With DFT-r2SCAN, we obtain for Ir7Si4 (R-3m) (slab: large) a r2SCAN adsorption energy difference (H₂O minus NH₃) of 0.68 eV.